Compound  Symmetry  System  Method  Electron effective mass [m_e]
InGa3O6  Cm  -3% biaxial strain in the (010) plane, other dimensions held  DFT-PBE  0.23